Simulation summary

Within HSE06-D3(BJ)//r2SCAN+rVV10 with a ωB97M-V cluster correction, the etch step (*O)2Si(OH)2 + H2O(g) → (*O)Si(OH)3 + *OH (H2O breaking the Si-O back bond; once the site has reacted with 1 H2O) on α-cristobalite SiO2(101) with 4.9 single silanols per nm² (1.63 nm² cell) (remark: r2SCAN+rVV10 missed its lab check on barriers; a higher saddle may lie on the way) is found to have an energy barrier from the adsorbed reactants to the transition state of 1.52 eV, a TS energy relative to isolated reactants of 0.80 eV and a back-reaction barrier of 0.96 eV.
The reaction H2S(g) → SH* + H* (dissociative adsorption) at the two atoms of one dimer (bare Si and bare Si) on otherwise H-passivated Si(001)-2×1 surface (2.36 nm² surface cell) was studied in HSE06-D3(BJ)//r2SCAN+rVV10 with a ωB97M-V cluster correction (remark: r2SCAN+rVV10 missed its lab check on barriers), where its activation barrier from the adsorbed state equals 0.19 eV, its E<sub>TS</sub> relative to separated reactants equals -0.58 eV and its activation energy of the reverse reaction starting from an intermediate equals 2.24 eV.